Computed values

[Ce(H3SiO4)2(H2O)6]²⁺ complex in water, dodecahedral, singlet, ligand bound by 2 O, protonated at O ×6; ligand, in any protonation state: silicate
functional: ωB97M-V/SMD//B3LYP-D4 with no outer waters
minimum Ce–O(ligand) Wiberg bond order: 1.1
maximum Wiberg bond index between Ce and ligand O: 1.11
min. Ce–O(aqua) Wiberg bond order (WBO): 0.31
max. WBI(Ce–OH2): 0.37